Crystal & Space group & Case & Functional & Remark & Vibration angle from a ⟨100⟩ direction for the other defect B atom [degrees] \\
\hline
MgO & Fm-3m & B on Mg's site next to B on Mg's site, charge 0, C2 symmetry, local vibrational mode: the 2nd highest of 6, shared by the defect's B and B & r²SCAN & the structure may be metastable in r2SCAN & 19 \\